DFT results

Mg3ZrIr4 in No. 123, neutral V(Mg) center (site 1 of 3), 32-atom cell, from the pure elements | r²SCAN | E_form 3.98 eV
Na3Ba3AsSb2 in No. 189, neutral Ba(Na) center, 27-atom cell, from the pure elements | PBEsol | E_form 0.33 eV